Computed values

Mn substituting for Cu at the (211) twin boundary in θ-CuAl2, 1.36 solute atoms per nm²
functional: RPBE
remark: not checked against measurements; may include another fault beside the boundary
segregation energy at the most favorable site relative to the corresponding bulk CuAl2 site, negative if segregating: -0.19 eV